{"compound": "NiAs-type TiSb", "method": "DFT-r2SCAN", "magnetization M [μ_B/atom]": 0.00}